Computed values

crystal  symmetry  case  observed  method  result
rhombohedral sodium niobate (NaNbO₃)  R3m, #160  -  NaNbO3 (orthorhombic, Pbcm): density = 4.55 g/cm³  PBE  cell parameter a 5.634 Å; cell length c 6.971 Å; volumetric mass density 4.261 g/cm³; nearest-neighbor distance averaged over all atoms 2.025 Å; shortest Na–neighbor distance in the first coordination shell 2.558 Å; maximum distance from Na to its first-shell neighbors 2.558 Å
AgLiTaNbO6  R3  +1% uniaxial strain along [0001]  -  PBE  cell parameter a 5.417 Å; cell length c 14.20 Å; volumetric mass density 6.691 g/cm³; nearest-neighbor distance averaged over all atoms 1.977 Å; shortest Li–neighbor distance in the first coordination shell 2.150 Å; maximum distance from Li to its first-shell neighbors 2.329 Å
skutterudite CoAs3  Im-3  -  a = 8.206 Å (skutterudite, 298 K), density = 6.73 g/cm³ (skutterudite)  r2SCAN  cell parameter a 8.196 Å; volumetric mass density 6.845 g/cm³; nearest-neighbor distance averaged over all atoms 2.329 Å; shortest As–neighbor distance in the first coordination shell 2.329 Å; maximum distance from As to its first-shell neighbors 2.597 Å
cubic In₂V₃NbB  Fd3̄m, #227  -  -  PBE  cell parameter a 12.11 Å